{"formula": "near-interface V_Si-2H complex at SiO2 on Si0.75Ge0.25(001) coherently strained to Si", "case": "d_int = 3.5 Å (in Si0.75Ge0.25, from interface #1)", "xc": "HSE06", "remark": "one site in one model; a nearby site is lower; a lower state of another sort isn't counted; includes a wider rearrangement of the stack; not checked against measurements", "binding energy (positive if bound) relative to 2 separate atoms of interstitial H 8.3 Å into the Si0.75Ge0.25 (Fermi level at the VBM of Si0.75Ge0.25) [eV]": 3.81, "binding energy (positive if bound) relative to 2 separate atoms of interstitial H 8.3 Å into the Si0.75Ge0.25 (Fermi level at mid-gap of Si0.75Ge0.25) [eV]": 4.69}